First-principles data

* a free-standing (111) film of 5 cation layers cut from polar orthorhombic (Pca21) Hf0.5Zr0.5O2, polar axis c, Hf and Zr in alternate planes, at -1.5% biaxial strain, bare: r²SCAN+rVV10 (remark: not checked against measurements) ECN of cation layer 1 from the P+ surface 5.7, ECN of cation layer 2 from the P+ surface 6.7, ECN of cation layer 3 from the P+ surface 6.6, ECN of cation layer 4 from the P+ surface 6.6, ECN of cation layer 5 from the P+ surface 5.7